First-principles data

Ru(0001) with 1/4 ML of substitutional Al in the topmost layer; r2SCAN+rVV10 (remark: the slab's magnetism may be an artefact; the added element's arrangement is assumed); work function: 4.95 eV
molybdenum disilicide(310) surface, C11b structure, unreconstructed, vicinal to (110); PBEsol (remark: not checked against measurements); work function: 4.60 eV
niobium trialuminide(101) surface [I4/mmm, no. 139], outer planes as cut: Al/Al/Nb/Al at depths of 0.0/0.9/1.8/2.6 Å, axes: 3.8 × 3.8 × 8.6 Å; rev-vdW-DF2 (remark: not checked against measurements); work function: 3.98 eV
cobalt [P6_3/mmc, no. 194], (0001) cleavage through a layer of substitutional Nb on Co sites, 1 Nb per 4 primitive in-plane unit cells (planar density 4.78 × 10¹⁴ cm⁻²), electrically neutral cell, cleaved between layers initially 1.98 Å apart, Nb on the relaxed fracture surface; PBEsol; work function (of the face with Nb): 4.72 eV